Simulation summary

## bismuth antimonide (11-20) surface [R3m], 9.0 Å slab
PBEsol+D3(BJ) results
VBM depth below vacuum: 4.28 eV

## B33 ZrNi [Cmcm], (001) surface, 8.1 Å film
revPBE results
remark: doubtful: it includes the strain energy of another functional's geometry
specific surface energy: 2.00 J m-2

## ordered Cd0.5Zn0.5Te (11-20) surface [P3m1], 13.3 Å slab
LDA results
remark: doubtful: it includes the strain energy of another functional's geometry
specific surface energy: 0.33 J m-2

## Ta3ZrNb2Sn2 [Pmm2]
PET-MAD-S 1.6 (machine-learned potential) results
G_VRH: 56.79 GPa
Hill-averaged Young's modulus: 150.0 GPa
max. Γ phonon freq. (computed cell): 229.5 cm⁻¹
energy of mixing ΔE_mix (reference states: Ta3Nb3Sn2 and Ta3Zr3Sn2, both in space group Pmm2): 10.12 meV/atom